First-principles data

formula	symmetry	case	theory	remark	result
reaction Rh(hfac)(CO)2(g) + 3/8 Al(CH3)3(g) → Rh(s) + 3/8 Al(hfac)(CH3)2(g) + 1/2 Hhfac(g) + 3/8 CH2CF2(g) + 9/4 CO(g)	-	Hhfac: hexafluoroacetylacetone (enol), hfac: hexafluoroacetylacetonate	CCSD(T) with measured sublimation enthalpies	-	reaction enthalpy at 298 K 0.23 eV
ordered Ga₀.₅Al₀.₅Sb	P4̄m2	Ir at the Al position, alloy with an ordered atomic arrangement	r2SCAN+rVV10 with HSE06 band edges	a lower state may be missing	maximum stable charge state, q_max 1 e
added Nb atom in a-Cu₅₀Ta₅₀	-	atom relaxed after insertion at the largest voids, unweighted mean over sites	r2SCAN meta-GGA	not checked against measurements; a learned potential made the glass	solution energy with respect to elemental bulk Nb 0.62 eV
rocksalt-structured MgO/ZnO superlattice with (001) interfaces	-	layering 2/1 (cation planes), stress-free, SG I4/mmm, pseudocubic frame with a ≤ b, single-domain, 0 K, clamped lattice	GGA-PBEsol	not checked against measurements; r2SCAN+rVV10 misses the rise in permittivity seen in real (Be,Mg)O films	average static dielectric constant 13.9; static εr normal to the layers 13.3; static k-value in the a direction 14.2; b-axis static k value 14.2; static permittivity parallel to the c axis 13.3
amorphous In-Zn-O with In:Zn = 1:1	-	In atom (bonded to 4 O at 2.01 to 2.15 Å), sample 7, generated by quenching, no defect introduced	HSE06 on r2SCAN geometries	such values missed their lab check, which had only other elements; a learned potential made the glass	¹¹⁵In nuclear quadrupole coupling constant (C_Q) 307 MHz
α-cristobalite SiO₂(101) with single silanols (one OH per surface Si) at 4.9 per nm²	-	reaction O-Zr(NMe2)3* + O3 → O-Zr(NMe2)2(NMeCH2-OOOH)* (oxidant's insertion; following O-H* + Zr(NMe2)4 → O-Zr(NMe2)3* + HNMe2; the grafted Zr is bonded to one O and one OH of the surface), 1.63 nm² slab cell	HSE06-D3(BJ)//r2SCAN+rVV10	not checked against measurements; the starting surface has a lower form	reaction energy for the lowest-energy site found, from separated reactants to product -2.79 eV
rhombohedral perovskite lanthanum aluminate	-	interstitial F atom	HSE06 hybrid DFT	a lower state may be missing; this method missed its lab check	maximum stable charge state, q_max 1 e; lowest stable charge state -1 e
4H-silicon carbide	-	Ga–Ti complex (Ga_Si–Ti_Si), 4H polytype, charge 0, spin 1/2, on the hexagonal site of Si and the quasi-cubic site of Si, about Cs symmetry, nucleus: Si with 4 C at 1.88 to 1.90 Å, 1.88 Å from the atom with the most spin, mean of 2 alike	r2SCAN on HSE06 geometries	probably depends on the cell's size	net unpaired spin inside the atomic Voronoi polyhedron 0.007 electrons
TiAl3	I4/mmm	Sb on Al's site, the lowest of the inequivalent sites, rich limits set by the pure elements or spontaneous vacancies, ignoring other compounds	r2SCAN meta-GGA	not checked against measurements	defect formation energy of dissolved Sb, Ti-rich chemical potentials, bulk Sb reference -0.26 eV; defect formation energy of dissolved Sb, Al-rich chemical potentials, bulk Sb reference 0.32 eV
freestanding (001)-oriented monoclinic Hf₀.₅Zr₀.₅O₂ (P21/c) thin film with a thickness of 6 cation layers	-	3 H₂O adsorbed on each side of the slab per 27 Å² cell, alternating Hf and Zr cation planes	one-shot HSE06 on r2SCAN+rVV10 orbitals and geometries	not checked against measurements; some molecules are loosely bound and turn easily; sensitive to the arrangement of H; the k-mesh can miss a band edge	bulk-referenced EA on the higher-vacuum-level side of the slab 2.35 eV; E_vac − E_CBM(bulk) at the face with the lower vacuum level 1.20 eV
α-Ga₂O₃:Sb (R-3c) with 1.56% of Ga replaced by Sb (6.5 × 10^20 cm^-3)	-	neutral dopants on a regular lattice, r2SCAN cell of the dopant-free crystal, SOC off	LAK on r2SCAN geometries	not checked against measurements; one dopant per cell can't show mixed charge states	number of free charge carriers in the host bands per impurity atom 0.00
TiAl	P4/mmm	He migration by the interstitial mechanism, in the fastest direction, along [001], under 1 bar of He, as if the solution stayed dilute and no compound formed	r2SCAN+rVV10 + harmonic transition-state theory on rescaled r2SCAN geometries and vibrations	not checked against measurements; run without spin, though r2SCAN would give the crystal moments	log10 P (permeability in atoms/m/s, T = 100 °C) -35.7; log10 P (permeability in atoms/m/s, T = 400 °C) -12.4; log10 P (permeability in atoms/m/s, T = 800 °C) -1.6
isolated Pt adatom on Ru(101̄0)	-	-	transition-state theory on RPBE with PBEsol's prefactor	the same calculation in r2SCAN+rVV10 missed its lab check on barriers; the slab's magnetism may be an artefact	per-path rate constant for hopping in the direction with the second-lowest barrier at 25 °C 2.7e-05 s⁻¹; per-path rate constant for hopping in the direction with the second-lowest barrier at 100 °C 0.063 s⁻¹; per-path rate constant for hopping in the direction with the second-lowest barrier at 250 °C 440 s⁻¹; per-path rate constant for hopping in the direction with the second-lowest barrier at 400 °C 59000 s⁻¹
aqueous cleavage of the Zn-O bond of Zn(OH)(H2O)2-OZn(OH)(H2O)2 (a cluster model of an oxide of In, Ga, Zn or Sn, such as IGZO or ITO) by HO2⁻ (keeping its O-O bond)	-	with 3 extra explicit water molecules and 1 M etchant, route where the new group first attaches to the metal	ωB97M-V/C-PCM//B3LYP-D4	this method missed its lab check; the metal has fewer neighbors than in many solids, so may react far more easily than its film; the metal may hold too few waters; ωB97M-V's barriers on metals are below measured ones; forms with a further bridge, which can be much lower, were left out	ΔG‡ at 25 °C (maximum rise in G from the reactants or any prior minimum) 38.4 kJ mol⁻¹; log10(k_Eyring/s⁻¹) per bond at 25 °C with 1 mol/L etchant 6.1
an O vacancy near the interface of orthorhombic Hf0.5Zr0.5O2(100) on amorphous SiO2	-	5.0 Å into the amorphous SiO2 from interface 1, total charge 0, reaction: Si-Si + HF → Si-F + H-Si	HSE06 hybrid DFT	one path at one site in one model; may include a change elsewhere in the stack; not checked against measurements	formation energy of the initial state from the neutral site and gas-phase HF -0.27 eV; ETS − E(site⁰) − E(HF, gas) 1.17 eV; energy of the reaction-path end point relative to the neutral site and HF at infinite separation -1.81 eV
wurtzite GaN	P63mc	interstitial Al, charge +1	GGA-PBEsol	rough, as an atom is too loosely held to be harmonic	Al–N bond-stretching force constant (3 nearest N neighbours) 7.7 eV/Å²; Al–N stretching force constant for the 4th nearest N atom 3.1 eV/Å²; bond-stretching force constant k between Al and its nearest Ga neighbor 14.1 eV/Å²
glassy HfF₄	-	ligand transfer F* + HI → I* + HF, which hands I to a top Hf atom (originally bonded to 6 F), lateral cell area of 1.39 nm²	r2SCAN+rVV10	one site of one small amorphous model	iodine-hafnium distance in the transition-state geometry, for the bond that forms 3.01 Å; hydrogen-fluorine distance in the transition-state geometry, for the bond that forms 1.40 Å; hydrogen-iodine distance in the transition-state geometry, for the bond that breaks 1.74 Å; fluorine-hafnium distance in the transition-state geometry, for the bond that breaks 2.01 Å; ω_imag at the TS, lower bound on its absolute value 419 cm⁻¹
niobium arsenide	I4₁md	free-standing (112) slab, 1.13 nm thick,, asymmetric slab of 10 atomic layers, ordered O adlayer (3.2 atoms/nm²) on the Nb-terminated top surface	r2SCAN meta-GGA	magnetic here, unlike the bulk, perhaps spuriously	z(O) − z(highest film atom) 1.22 Å; smallest O adatom–Nb nearest-neighbour separation 1.93 Å
amorphous InGaZnO4	-	reaction Zn-O + HBr → Zn-Br + H-O of one molecule with one Zn-O bond, at one 2.01 Å bond picked as typical, with the attacked Zn bonded to 4 O, and the leaving O to 2 Zn and 2 In at angles of 107°, 118° and 127° to the bond	r2SCAN+rVV10	a learned potential made the glass; other bonds change too; the molecule falls apart with no barrier	reaction-energy zero-point correction ΔZPE (free gas and pristine glass as reference) 0.17 eV
interstitial B at the Si-terminated CoSi₂(111) ∥ Ta-terminated WC-prototype TaN(0001) coincidence interface	-	one solute atom per 0.86 nm², with TaN strained -2.2% and -2.2% to fit a 7:12 surface-cell match at 10.9° rotation	r2SCAN meta-GGA	this method missed its lab check; an idealized interface, with no sites tried inside the TaN; it's nearly two separate defects in one place; on the faces it's nearly two separate defects; the conductor would break within itself first	solute-induced change in the work of separation per solute atom in the Rice-Wang model, solute on the CoSi₂ side after fracture (negative = embrittling) 0.29 eV; change in work of separation per unit area, solute on the CoSi₂ fracture surface 0.05 J m-2
β-silicon nitride	-	interstitial Ir atom, charge 0, spin 1/2, about C1 symmetry, nucleus: Si with 4 N at 1.72 to 1.74 Å, 3.54 Å from the atom with the most spin	r2SCAN on HSE06 geometries	the isotropic part lacks core polarization	isotropic ²⁹Si hyperfine parameter A_iso 1.95 MHz; anisotropic HF interaction constant b for ²⁹Si (defined by A∥ = a + 2b) -1.15 MHz
otherwise clean Ge(001)-(2×1) surface	-	reaction F* + H* → HF(g) (recombinative desorption) at neighbouring atoms of two dimers in one row (Ge-F and Ge-H), 2.56 nm² slab cell	r2SCAN+rVV10	-	TS distance between the F and H atoms that become bonded 1.25 Å; transition-state interatomic distance of the Ge–H bond broken in the reaction 1.82 Å; transition-state interatomic distance of the Ge–F bond broken in the reaction 2.02 Å; νi(TS), lower bound 1103 cm⁻¹
AuSn	P63/mmc	NiAs-type structure, in shear on (0001) along [1-100], other stresses relaxed	GGA-PBEsol	the same calculation in r2SCAN missed its lab check	τ_ideal (true shear stress, first peak) 3.37 GPa
N on O's site near the interface of Al2O3 on GaN(0001)	-	1.8 Å into the amorphous Al2O3 from interface 2, the N face, (000-1), of GaN against Al2O3, at a site bonded to 3 Al	HISS	one site in one model; includes a wider rearrangement of the stack; the same calculation in HSE06 missed its lab check	effective electron correlation energy, U_eff, of the defect in charge state +2 1.14 eV; effective electron correlation energy, U_eff, of the defect in charge state +1 -0.15 eV
amorphous indium gallium zinc oxide with an atomic ratio of In:Ga:Zn = 2:3:1	-	Ga atom (neighbours O at 1.75, 1.78 and 1.83 Å; nearest metal Ga at 3.16 Å; 2.06 Å from the defect) at an O vacancy (charge +2; the missing O was bonded to 2 In and 1 Ga; nearest metals In at 1.7 Å, Ga at 2.1 Å, In at 2.5 Å, Ga at 2.8 Å and Zn at 3.0 Å)	HSE06 on r2SCAN geometries	such values missed their lab check; a learned potential made the glass; includes a lasting rearrangement of the glass	quadrupole interaction constant C_Q of the ⁷¹Ga nucleus 65.8 MHz; electric field gradient asymmetry parameter 0.27
otherwise H-terminated Si(001)-2×1	-	band of the antisymmetric Ge-H stretch of GeH2 bonded to two Ge (one mode per cell) at the reacting site after the step Ge2H6(g) → Ge2H5* + H* (at the two atoms of one dimer (bare Ge and bare Ge)), lateral cell size 2.4 nm²	GGA-PBEsol	the product may have lower forms	average interatomic distance in the bonds that stretch 1.540 Å
amorphous Ga-Zn oxide (Ga:Zn = 2:1)	-	O atom (bonded to 3 Ga; 3.17 Å from the defect) at an O vacancy (charge 0; the missing O was bonded to 2 Ga and 1 Zn; nearest metals Ga at 1.5 Å, Ga at 1.5 Å, Zn at 2.3 Å, Ga at 2.9 Å and Ga at 3.3 Å)	LAK on r2SCAN geometries	such values missed their lab check; a learned potential made the glass; the sign means little, as η is near 1	oxygen-17 quadrupolar coupling C_Q -3.84 MHz
dmap adsorbed on Al-terminated θ-CuAl2(001) precovered with 10.9 O per nm²	-	1.83 nm² cell, dmap: 1-dimethylamino-2-propoxide	rev-vdW-DF2	the surface itself rearranges; the layer has a lower arrangement that the search missed	Bader net charge Q_ads -0.90 e; work-function difference between the surface with and without the adsorbate -0.89 eV; highest-frequency harmonic mode of the adsorbate 3052 cm⁻¹
SiH₃Cl(ads) → SiH₂Cl(ads) + H(ads) on Si-terminated NbSi₂(101̄2), CH₃-precovered at 7.8 nm⁻²	-	simulation cell of 1.53 nm² in the surface plane	rev-vdW-DF2	not checked against measurements; the surface itself rearranges; the layer rearranges into a higher form than its reference, and a lower one may exist; may include a further rebuilding of the surface	energy of reaction with all species adsorbed separately -0.51 eV
α-Ga2O3 (R-3c) with Ce on 1.56% of the Ga sites (6.5×10²⁰ cm⁻³)	-	periodic array of neutral dopants, at the undoped r2SCAN lattice, no spin-orbit coupling	TASK on r2SCAN geometries	not checked against measurements; dopant states pin the Fermi level, so the carrier count is an estimate	EF − EC (rigid-band approximation, undoped host at the same electron concentration) 0.283 eV; Fermi-level DOS of the undoped crystal in the rigid-band approximation (RBA) at the same electron density n 6.2e+20 per eV per cm³
P42/nmc tetragonal HfO₂:N (3.12% of anion sites) with charge-compensating V_O (1.56% of O sites)	-	constrained to polar-phase (001) (ε_biaxial = 0%), own most stable orientation, Hf₃₂O₆₁N₂ per cell	r2SCAN meta-GGA	not checked against measurements; the tetragonal cell is distorted, and is tetragonal only on average	pseudocubic lattice parameter, shortest axis 5.032 Å; intermediate pseudocubic lattice constant 5.090 Å; longest edge of the pseudocubic cell 5.242 Å
gas-phase abstraction MoHCp(CO)3 + CH3 → MoCp(CO)3 + CH4	-	-	PW6B95-D3(BJ)//ωB97X-D3(BJ)	the same calculation in ωB97M-V missed its lab check on transition metals' reaction enthalpies	reaction enthalpy ΔHr (298 K) -157.9 kJ mol⁻¹